Calculated properties

[r2SCAN+rVV10] clean (010) surface of orthorhombic NiSi (Pnma, b < a and b < c), reaction MoCl5 → MoCl4* + Cl* at a full inhibitor layer of butanethiol (bound by BuSH → C4H9S* + H*; 4.4 per nm²), less one molecule per cell,, lateral cell area: 1.13 nm² (remark: an unconfirmed saddle; the reference layer relaxed to a lower form; the slab has a lower form): Mo–Cl distance of the forming or breaking bond in the activated complex = 3.31 Å, Mo–Si distance of the forming or breaking bond in the activated complex = 3.44 Å, Cl–Si distance of the forming or breaking bond in the activated complex = 2.94 Å
[r2SCAN+rVV10] bare cubic TaN(100), distorted, reaction MoCl5 → MoCl4* + Cl* at a full inhibitor layer of bis(dimethylamino)dimethylsilane (bound by SiMe2(NMe2)2 → SiC4H12N* + C2H6N*; 1.3 per nm²), 1.54 nm² cell (remark: its electronic state is in doubt; the ideal slab's distortion is peculiar to this cell): Mo–Cl distance of the forming or breaking bond in the activated complex = 3.50 Å, Mo–Ta distance of the forming or breaking bond in the activated complex = 3.20 Å, Cl–Ta distance of the forming or breaking bond in the activated complex = 2.57 Å
[r2SCAN+rVV10] clean TiN(100) surface, reaction MoCl5 → MoCl4* + Cl* at a full inhibitor layer of phenol (bound by phenol → C6H5O* + ½ H2; 5.6 per nm²), less one molecule per cell,, lateral cell area: 1.78 nm²: Mo–Cl distance of the forming or breaking bond in the activated complex = 2.63 Å, Mo–N distance of the forming or breaking bond in the activated complex = 2.91 Å, Cl–Ti distance of the forming or breaking bond in the activated complex = 3.29 Å
[r2SCAN+rVV10] Mo(110) (clean surface), reaction MoO2Cl2 → MoO2Cl* + Cl* at a full inhibitor layer of phenylphosphonic acid (bound by PhPO3H2 → PC6H6O3* + ½ H2; 2.0 per nm²), lateral cell area: 1.54 nm² (remark: an unconfirmed saddle; other bonds change too): shorter of the two reacting Mo-Cl distances at the TS = 2.55 Å, max of the two reacting Mo-Cl distances at the TS = 2.99 Å, transition-state Mo–Mo distance between the reacting atoms = 2.76 Å
[r2SCAN+rVV10] Rh(111) (clean surface), reaction MoO2Cl2 → MoO2Cl* + Cl* at a full inhibitor layer of aniline (bound by aniline → C6H6N* + ½ H2; 3.0 per nm²), lateral cell area: 0.99 nm² (remark: r2SCAN+rVV10's magnetism here may be an artefact): Mo–Cl distance of the forming or breaking bond in the activated complex = 2.75 Å, Cl–Rh distance of the forming or breaking bond in the activated complex = 2.75 Å